Simulation summary

At the r²SCAN level, LaPdAl4 (Pmma) shows a net moment of 0.0 μB/atom.